First-principles data

When an O atom (bonded to 3 In; to 4 In without the defect; 2.78 Å from the defect) at interstitial H (charge -1; as a hydroxyl; nearest metals Ga at 2.3 Å, Ga at 2.5 Å, Zn at 2.8 Å, In at 2.9 Å and In at 3.0 Å) in InGaZnO4 (amorphous) is calculated with r²SCAN (remark: not checked against measurements; a learned potential made the glass; it may ionize in a larger cell; metals trap two of the electrons, and in HSE06 such forms are almost never as stable as charge +1; includes a lasting rearrangement of the glass; without the cell's charged background, about 0.2 eV higher per unit of positive charge; with the core hole its sign may differ), the initial-state chemical shift of the O 1s binding energy from its mean in the defect-free film is -0.79 eV and the initial-state oxygen 1s core-electron binding energy minus that of the same atom without the defect is -1.08 eV.